DFT results

compound  space group  system  theory  ²⁷Al quadrupolar coupling constant [MHz]  EFG asymmetry parameter η  ∫(ρ↑ − ρ↓) dV over the atom's Voronoi cell [electrons]  s-projected spin magnetization within the atom's PAW sphere [electrons]  site-projected net spin of p character (PAW sphere) [electrons]  N_d↑ − N_d↓ in the atom's PAW sphere [electrons]
wurtzite AlN  P63mc  Ga on Al's site next to a vacancy of N, charge 0, spin 1/2, about C1 symmetry, nucleus: Al with 3 N at 1.87 to 1.90 Å, 3.13 Å from the atom with the most spin  DFT-HSE06  11.7  0.24  0.143  0.014  0.026  0.008